DFT results

monoclinic HfO2, Al–Y defect pair (Al_Hf–Y_Hf), charge state -2
functional: r²SCAN
O Bader charge (one atom, 3.0 Å from the defect center): -1.36 e
Bader charge on a single O atom at 3.1 Å from the defect centre, the lower of 2 distinct values there: -1.42 e
mean Bader charge on the 2 O atoms in the higher-valued of 2 groups at 3.1 Å from the defect centre: -1.31 e
O Bader charge (one atom, 3.3 Å from the defect center): -1.30 e
O Bader charge (one atom, 3.5 Å from the defect center): -1.43 e
average net Bader charge of 2 oxygen atoms at a distance of 3.9 Å from the defect centre: -1.39 e